Within PBEsol, Si at the Σ5 (210)[001] symmetric tilt grain boundary in bcc W (one solute atom per 0.90 nm²) (remark: the same calculation in r2SCAN missed its lab check) is found to have a ΔE_seg for the most stable segregation site, bulk W substitutional reference (negative = attractive) of -2.06 eV.